compound & space group & system & method & result \\
\hline
ordered Mg0.375Hg0.625S & R3m, #160 & under an applied pressure of 3 GPa & PBEsol & volume 23.3 Å³ per atom \\
BaLi2SiS3Se & P1 & - & r2SCAN & ρ_calc 3.236 g/cm^3; mean NN distance 2.370 Å; lattice parameter a 6.199 Å; b lattice parameter 6.202 Å; unit-cell edge length c 6.224 Å; mean bond length between the Li site and its 5 nearest neighbours 2.814 Å \\
ordered Ga0.2In0.8As0.4Sb0.6 & I-4m2, #119 & uniaxial strain ε = +3% along [100] & PBEsol & total energy per atom referenced to zero strain 5.021 meV atom⁻¹; applied uniaxial stress (σ > 0 for tension) 1.731 GPa \\
Zn3CdHg2S6 & P1 & - & HSE06 & lattice parameter a 6.542 Å; b lattice parameter 6.928 Å; unit-cell edge length c 6.931 Å; ρ_calc 5.505 g/cm^3; mean NN distance 2.400 Å \\